{"formula": "gaseous Cu(Si(CH2)(CH3)2(CHCH2))(hfac)", "case": "hfac: hexafluoroacetylacetonate", "xc": "ωB97X-D3(BJ)", "dipole moment [D]": 3.84}
{"formula": "titanium disilicide (TiSi2)", "sg": "Fddd, #70", "case": "diffusion of interstitial I, at rest I takes a site of Si and pushes that atom out, with a the shortest axis and c the longest, in the fastest direction, along [001]", "xc": "r²SCAN+rVV10 + harmonic transition-state theory on rescaled r²SCAN geometries and vibrations", "remark": "not checked against measurements; the small cell strains the interstitial, raising its energy; the small cell strains the saddle, raising its energy; one saddle of the network is mostly a move of host atoms, with an assumed prefactor; one hop wasn't confirmed by a DFT saddle, so a barrier may be higher; most of the impurity would be trapped at vacancies, so a measured diffusivity would be lower", "log10 of the diffusivity in m²/s (100 °C)": -47.1, "log10 of the diffusivity in m²/s (400 °C)": -28.9, "log10 of the diffusivity in m²/s (800 °C)": -20.5, "activation energy of diffusion (Arrhenius slope at 400 °C) [eV]": 3.02, "log10 of the diffusion prefactor D0 in m²/s (400 °C)": -6.3}